Formula  Case  Functional  Remark  Defect transition level (+2/0) above EV of Al0.25Ga0.75N [eV]
N vacancy with added F near the interface of Si3N4 on the polar faces of Al0.25Ga0.75N  1.2 Å into the amorphous Si3N4 from interface 1, the metal face, (0001), of Al0.25Ga0.75N against Si3N4  TASK  one site in one model; the same calculation in HSE06 missed its lab check  2.20